compound  symmetry  method  enthalpy of mixing ΔH_mix from the P3m1 end members Hg₂SeTe and Hg₂STe [meV atom⁻¹]
Hg₈Se₃STe₄  P3m1  LDA  -0.382